Calculated properties

- rock-salt RbBr (space group Fm-3m): DFT (PBEsol) electron effective mass 0.37 m_e
- YScIn2N4 (space group I-4m2): optB88-vdW electron effective mass 0.19 m_e
- tetragonal GaAl$_2$N$_3$ (space group I4/mmm), uniaxial ε_[100] = +3%, ε$_⊥$ = 0: DFT (PBE) (remark: doubtful) electron effective mass 0.35 m_e
- AlBAs2 (space group R3m): GLLB-SC (remark: doubtful) electron effective mass 0.13 m_e
- zinc-blende cadmium telluride (space group F$\bar{4}$3m): DFT (PBE) electron effective mass 0.05 m_e [expt.: electron mass = 0.11 m_e (298 K)]
- hexagonal sodium antimonide (space group P6$_3$/mmc), -1% equibiaxial strain in (0001): rSCAN electron effective mass 0.11 m_e
- trigonal GaAl$_2$P$_2$As (space group P3m1), +3% equibiaxial strain in (0001): DFT (PBEsol) electron effective mass 0.13 m_e
- CsAu3Te2 (space group P-3m1): DFT (PBEsol) electron effective mass 0.26 m_e
- rhombohedral Mg$_2$PI (space group R$\bar{3}$m): GLLB-SC electron effective mass 0.32 m_e
- tetragonal YGaN$_2$ (space group P$\bar{4}$m2), -3% equibiaxial strain in (001): DFT (r2SCAN) electron effective mass 0.25 m_e
- zinc-blende aluminum arsenide (space group F$\bar{4}$3m): DFT (PBEsol) electron effective mass 0.31 m_e [expt.: electron mass = 0.35 m_e (density-of-states, approximate)]
- rhombohedral ordered Ge$_{0.5}$Si$_{0.5}$C (space group R3m), +2.4% equibiaxial strain in (0001): SCAN electron effective mass 0.34 m_e
- calcite CaCO3 (space group R-3c): DFT (PBEsol) electron effective mass 1.75 m_e
- half-Heusler LuPdSb: LAK electron effective mass 0.49 m_e
- TiRuAl2 (space group F-43m): DFT (r2SCAN) electron effective mass 0.44 m_e
- tetragonal lead bromochloride (space group P4/nmm): DFT (PBEsol) (remark: doubtful) electron effective mass 0.46 m_e